First-principles data

Within PET-MAD-S 1.6 (machine-learned potential), In4HgSeTeS (space group Pm) (2 + 2 superlattice) is found to have a shear modulus (Hill average) of 14.17 GPa, a Young's modulus (Hill average) of 37.77 GPa, a Poisson's ratio (Hill average) of 0.333, a longitudinal speed of sound in a polycrystal of 2.839 km/s, a transverse speed of sound in a polycrystal of 1.421 km/s and an elastic Debye temperature of 159.0 K.